Computed values

Formula & Case & Method & Remark & Quadrupole coupling C_Q of ¹¹⁵In [MHz] & Field-gradient asymmetry η \\
\hline
InGaZnO4 (amorphous) & In atom (bonded to 5 O; to 6 O without the defect; 3.78 Å from the defect) at interstitial H (charge -1; as a hydroxyl; nearest metals Zn at 2.4 Å, Ga at 2.5 Å, Ga at 2.5 Å, In at 2.7 Å and Zn at 3.2 Å) & r2SCAN meta-GGA & such values missed their lab check, which had only other elements; a learned potential made the glass; metals trap two of the electrons, and in HSE06 such forms are almost never as stable as charge +1; includes a lasting rearrangement of the glass; the sign means little, as η is near 1 & 153 & 0.95 \\